transition-state theory on rev-vdW-DF2//r²SCAN+rVV10 (no better than guessing on published processes) predicts that the initial uptake of HfCl4 after the inhibitor (dimethylamino)trimethylsilane (100 Pa; a full layer wherever it stays) on TiN(111), with a full layer of NH in the places of the next N versus amorphous SiO2 with 4.1 OH per nm² (precursor at 10 Pa) (remark: this method missed its lab check on sticking probabilities; first steps on ideal surfaces, not a film's selectivity; one patch of a glass that a learned potential made; the slab has a lower form; this approach missed its lab check on selectivity; uptake on SiO2 may be too high) has a log10 of the uptake rate on NH-covered TiN over that on SiO2 (150 °C) of 16.5 and a log10 of the uptake rate on NH-covered TiN over that on SiO2 (250 °C) of 14.3.